an O vacancy near the interface of Si4O5N2 on Si(001), 0.3 Å into the amorphous Si4O5N2 from interface 1, total charge 0, reaction: Si-Si + H2O → Si-OH + H-Si by r2SCAN+rVV10 (remark: one path at one site in one model; an end point may not be fully relaxed; more than one step, with one saddle converged; not checked against measurements) => ΔE_TS vs. neutral site + H2O(g) 1.29 eV